Simulation summary

TM run on Fe2Ir3 (space group C2/m), spins up-up-down finished: average DOS within approximately ±0.4 eV of the Fermi level = 1.045 states/eV per atom, electron spin polarization in an energy window around EF = -6.51 %, maximum local spin moment = 2.637 μB
r2SCAN+rVV10 run on trigonal C5Si6Sn (space group P3m1, No. 156) finished: average DOS within approximately ±0.4 eV of the Fermi level = 0.221 states/eV per atom
DFT (LDA) run on tetragonal Al9NiRu2Ta4 (space group P4mm, No. 99), -4.5% biaxial strain in the (001) plane, other dimensions held finished: average DOS within approximately ±0.4 eV of the Fermi level = 0.616 states/eV per atom
WC run on FePtSe4 (space group P21/c) (remark: doubtful) finished: average DOS within approximately ±0.4 eV of the Fermi level = 0.682 states/eV per atom